According to PBEsol ΔSCF on r2SCAN+rVV10 geometries, a C atom (in C3H7ClSi; bonded to 3 H and C) of the adsorbed product of the step O-Si(nPr)Cl2* + H → O-Si(nPr)Cl* + HCl (earlier: Si(nPr)Cl3 binds at O-H and loses Cl as HCl) on OH-terminated α-cristobalite SiO₂(101) bearing 4.9 single Si–OH groups per square nanometer (surface coverage 0.61 nm⁻²) (remark: not checked against measurements; the product may have lower forms) has a core-level C 1s binding-energy shift (relative to C bonded to 3 H and C in gaseous Si(nPr)Cl3) of -0.69 eV.